Computed values

ZrAl3-type Pd3In [I4/mmm] (r2SCAN structure) was studied in PBEsol + Boltzmann transport with a constant mean free path (remark: the same calculation in r2SCAN missed its lab check), where its apparent carrier density from the size of the mean Hall coefficient at 295 K equals 0.657 ×10²² cm⁻³ and its Hall mobility at 295 K per nm of mean free path equals 2.85 cm²/(V s).
Within r2SCAN+rVV10, the (100) surface of cubic (fluorite, Fm-3m) CeO2 (with water at a chemical potential of -1.5 eV from a free molecule's energy at 0 K, lowest termination found) (remark: this method missed its lab check) is found to have a surface energy of 1.63 J/m².
Sn dopant on the Si lattice site at the Shockley partial with 90° between its line and Burgers vector in Si [No. 227] (Burgers vector 1/6⟨112⟩, line along ⟨110⟩, glide plane (111), core structure: glide set, with the single-period reconstruction, one defect per 15.4 Å of line) was studied in dielectric-dependent r2SCAN hybrid on r2SCAN geometries (remark: the same calculation in r2SCAN missed its lab check), where its binding energy to the dislocation (positive if they attract, charge 0) equals 0.49 eV.
Within LC-ωPBE-D3(BJ)/SMD//B3LYP-D4 with no outer waters, the aqueous conversion of [CdF(H2O)5]⁺ (octahedral, singlet) to [CdF(H2O)6]⁺ (pentagonal bipyramidal, singlet) (balanced by liquid water) (remark: not checked against measurements) is found to have a standard Gibbs energy change at 25 °C of 25.7 kJ/mol.
Within PBE0-D3(BJ)//ωB97X-D3(BJ), the gas-phase dissociative ionization e⁻ + Ti(NH2)2(NMe2) → Ti(NH2)2 + NMe2⁺ + 2 e⁻ (remark: not checked against measurements; a ground state's spin is unsure; the ion is taken intact, though it has a lower isomer) is found to have a thermochemical threshold energy at 0 K of 12.18 eV.
COS-adsorbed hydroxylated m-HfO2 (-111) surface, 2.3 bridging and 2.3 terminal OH groups/nm² (coverage 0.76 per nm², intact) was studied in r2SCAN+rVV10 (remark: at best metastable, as a reacted form is lower in r2SCAN+rVV10), where its deformation energy of the surface equals 0.98 eV, its deformation energy of the adsorbate equals 1.91 eV, its interaction energy of the deformed adsorbate and surface equals -3.66 eV, its nonlocal dispersion term of the adsorption energy equals -0.32 eV, its zero-point energy change on adsorption equals 0.06 eV and its highest harmonic wavenumber of the adsorbate equals 1523 cm-1.
the aqueous cleavage of the Si-O bond of Si(OH)2-O in the ring Si(OH)2O(Si(OH)2O)3 (a cluster model of SiO2) by HF2⁻ (3 further explicit waters, etchant at 1 mol/L, associative path) was studied in LC-ωPBE-D3(BJ)/SMD//B3LYP-D4 (remark: this method missed its lab check), where its Gibbs energy of the product complex relative to the separated reactants (25 °C) equals -15.7 kJ/mol.
Chromium solute on a cobalt site at an edge ⟨a⟩ dislocation on the basal plane of Co [No. 194] (Burgers vector 1/3⟨11-20⟩, line along ⟨1-100⟩, glide plane (0001), one defect per 8.7 Å of line) was studied in RPBE (remark: the same calculation in r2SCAN missed its lab check in other metals; only the best place tried, as it's hardly bound or is repelled), where its binding energy to the dislocation (positive if they attract) equals -0.01 eV.
Within harmonic transition-state theory on rev-vdW-DF2, the reaction Ru(chd)(CO)3* + O* → Ru(cyclo[CH2CHCHCHCHCH])(CO)3* + OH* on Ru(0001) precovered with 5.0 O per nm² (1.59 nm² cell, chd: 1,3-cyclohexadiene) (remark: this method missed its lab check on clean surfaces' barriers; may be too fast, as any rise to the separated fragments isn't counted) is found to have a log10 of the forward rate constant in s⁻¹ (200 °C, per site at unit coverages) of 0.7, a log10 of the forward rate constant in s⁻¹ (300 °C, per site at unit coverages) of 3.1 and a log10 of the forward rate constant in s⁻¹ (400 °C, per site at unit coverages) of 4.8.
the TS of the oxidative addition RhCl(PF3)(g) + H2O(g) → RhH(OH)Cl(PF3)(g) (triplet path) was studied in ωB97X-D3(BJ), where its magnitude of the imaginary frequency equals 980 cm-1, its total Hirshfeld charge on the first reactant's atoms equals 0.13 e and its net spin population on the first reactant's atoms equals 1.82.
Ru_Nb in zeta-Nb2O5 was studied in DD-RSH-CAM, where its lowest stable charge equals -3 e.
O_As in zinc-blende AsGa was studied in HSE06 (remark: a further charge may be stable; this method missed its lab check), where its highest stable charge equals 1 e and its lowest stable charge equals -1 e.
Within HSE06 on r2SCAN+rVV10 geometries, polar o-Hf0.5Zr0.5O2 with 6.25% of the cations replaced by Y and 1.56% of the O sites left vacant as compensation ((001) film at -2% biaxial strain, one quasi-random Hf15Zr15Y2O63 cell, uniform polarization reversal with oxygen crossing the cation planes, through Pbcm) (remark: not checked against measurements) is found to have a switching barrier of 165.9 meV per formula unit.
Within r2SCAN + a Boltzmann size-effect model, intermetallic PtIn2 [No. 225] ((111) top surface, current in that plane and perpendicular to [10-1], single crystal with fully diffuse surfaces) (remark: not checked against measurements; its bulk resistivity comes from a calculation that missed its lab check) is found to have a thin-film resistivity at 295 K (5 nm thick) of 15.8 μΩ cm, a thin-film resistivity at 295 K (10 nm thick) of 10.7 μΩ cm and a thin-film resistivity at 295 K (20 nm thick) of 8.06 μΩ cm.
Within HSE06 on r2SCAN geometries, a Zn atom (bonded to 4 O; 2.86 Å from the defect) at interstitial H (charge -1; as a hydroxyl; nearest metals Zn at 2.6 Å, In at 2.8 Å, In at 2.8 Å, Zn at 2.9 Å and Zn at 3.1 Å) in amorphous InGaZnO4 with a low mass density of 4.75 g cm⁻³ (remark: such values missed their lab check; a learned potential made the glass; it may ionize in a larger cell; metals trap two of the electrons, and in HSE06 such forms are almost never as stable as charge +1) is found to have a quadrupole coupling C_Q of ⁶⁷Zn of 20.6 MHz.
Within PBE0-D3(BJ)//ωB97X-D3(BJ), gaseous WF2⁻ (quartet, anion of: tungsten difluoride) (remark: the doublet is spin-contaminated, so the true gap may differ much; a ground state's spin is unsure) is found to have an electronic energy of the doublet relative to the quartet of 0.20 eV.